Computed values

* Zr2ZnAl (space group I4/mmm): r2SCAN+SOC mean atomic volume 18.8 Å³ per atom
* HfSiTi (space group P-62m): PBEsol E_form -0.81 eV per atom
* CdSe4W (space group Pnc2): r²SCAN E_form -0.25 eV per atom
* BaSSe (space group Cmcm), neutral Se-site vacancy (VSe), 30-atom simulation cell, with respect to the elemental phases: rVV10 energy of formation 0.23 eV